Computed values

formula	case	method	remark	solution energy (taking up rock-salt SrO and giving off monoclinic ZrO2) [eV per Sr]	change on doping in the vacuum-level step (face near the dopants minus far face) [eV]
freestanding (010)-oriented ZrO2 thin film 6 cation layers thick, cut from the ferroelectric orthorhombic Pca2_1 phase	Sr-doped in the second cation plane, 1 Zr replaced and 1 O removed per 2×1 cell of 54 Å², no adsorbates, polar axis c	r2SCAN+rVV10	not checked against measurements	0.007	-0.81